| Crystal | Symmetry | System | Theory | Remark | Result |
|---|---|---|---|---|---|
| Ta2.625Ru0.375N5 | Cmcm | random alloy | r²SCAN | - | E$_{mix}$ 62.0 meV atom⁻¹; ΔH$_{mix}$/[x(1 − x)] 1.512 eV per shared site; spin magnetisation per atom 0.05 μB per atom; ρ$_{calc}$ 9.53 g/cm^3; excess volume relative to Vegard's law 0.3 % |
| V2O5 | Cmcm | - | HSE | - | theoretical E$_{g}$ (1L) 3.77 eV |
| LiTlNd$_{2}$Mo$_{4}$O$_{16}$ | C2/c | Li monovacancy | r²SCAN with HSE06 band edges | further charges may be stable; 4f levels left out | acceptor ionization energy (1−/0) 0.98 eV; (1−/0) level's depth below the conduction band minimum 2.83 eV |
| PbSb2O6-type CaSb2O6 | P-31m | Sb vacancy, in the growth that favours it most | r²SCAN with HSE06 band edges | - | defect formation energy of the 0 charge state for E$_{F}$ at the valence band edge 9.16 eV; defect formation energy of the -1 charge state for E$_{F}$ at the valence band edge 11.79 eV; defect formation energy of the -2 charge state for E$_{F}$ at the valence band edge 15.10 eV; defect formation energy of the -3 charge state for E$_{F}$ at the valence band edge 18.79 eV; defect formation energy of the -4 charge state for E$_{F}$ at the valence band edge 23.10 eV; defect formation energy of the -5 charge state for E$_{F}$ at the valence band edge 28.10 eV |
| CaFe$_{3}$O(PO$_{4}$)$_{3}$ | P2$_{1}$/m | (001) face, O-terminated, with 3 O beneath, from the bulk band edges | r²SCAN+U | - | electron affinity (EA) 6.17 eV |
| Sr$_{5}$Sn$_{2}$As$_{6}$ | Pbam | neutral As monovacancy, 4h position, fractional coordinates 0.08, 0.4, 0.5, under arsenic-rich conditions | r²SCAN+rVV10 | - | defect formation energy (no ionic relaxation) 1.74 eV |
| BaSn$_{2}$O$_{2}$(OH)$_{2}$ | P2$_{1}$/m | O-site Cl, reduced coordinates (0.53, 0.25, 0.36), position 2e | r²SCAN+rVV10 with HSE06 band edges | - | (1−/1+) level relative to the valence band maximum 1.76 eV; (1−/1+) level's depth below the conduction band minimum 0.89 eV |
| TiSe$_{2}$ | P-3m1 | - | r²SCAN+rVV10 | - | exfoliation energy (E$_{exf}$) 21.6 meV/Å²; E$_{exf}$ 78 meV atom⁻¹; N(E$_{F}$) of the monolayer 0.21 per eV per atom; VB–CB overlap (monolayer) 0.23 eV; monolayer work function 5.46 eV |
| Ga0.633As0.367P | F-43m | random alloy | r²SCAN | The cell didn't keep the structure that is given, since its atoms moved up to 0.9 Å from their sites and it was strained by 7%, so its values are those of a distorted form | E$_{mix}$ -0.7 meV atom⁻¹; ΔH$_{mix}$/[x(1 − x)] -0.006 eV per shared site; ρ$_{calc}$ 4.02 g/cm^3; excess volume relative to Vegard's law -1.9 % |
| β-V$_{3}$S | - | dilute solid solution of aluminum | r²SCAN | it replaces S | solution enthalpy at the solid solubility limit 0.77 eV; volume change ΔV 6.3 Å³ per solute atom |
| NiMn$_{4}$O$_{8}$ | C2/m | (31-2) face, O-terminated, with O and Mn beneath | r²SCAN+U | - | theoretical band gap at the surface 1.07 eV |
| zinc-blende SiC | - | complex of C-site N and Si-site Al | HSE | - | magnetic moment (q = 0) 0 Bohr magnetons |
| Ti$_{8}$ON$_{7}$ | Fm-3m | (311) face, terminated by Ti (out of 3 Ti), with Ti beneath | r²SCAN | - | WF 3.56 eV |
| BiSiSe$_{3}$ | R-3 | Se-site N, Δμ at the growth limit of lowest defect ΔH$_{f}$ | r²SCAN+rVV10 with HSE06 band edges | - | defect formation energy of the 0 charge state for E$_{F}$ at the valence band edge 3.38 eV; defect formation energy of the -1 charge state for E$_{F}$ at the valence band edge 3.40 eV |
| GdPS | Pnma | (101) face, Gd-terminated, with Gd and S beneath, from the bulk band edges | r²SCAN | - | electron affinity (EA) 3.44 eV |
| V$_{4}$OF$_{11}$ | P1 | (010) face, terminated by 2 F, with V$_{2}$F$_{2}$ beneath, from the bulk band edges | r²SCAN+U | - | electron affinity (EA) 5.98 eV |